Simulation summary

| Compound | Case | Functional | Remark | Bond length d_Ge–H in the product for the bond formed in the reaction [Å] |
|---|---|---|---|---|
| (110) surface of germanium with every outermost atom terminated by a single fluorine atom | etch step (*Ge)GeF3 + H2O(g) → *GeH + GeF3(OH)(g) (H2O breaking the last Ge-Ge back bond; once the site has reacted with 2 F2), A_cell = 1.36 nm² | r2SCAN+rVV10 | may include the relief of strain in an etched pit; other bonds change too | 1.52 |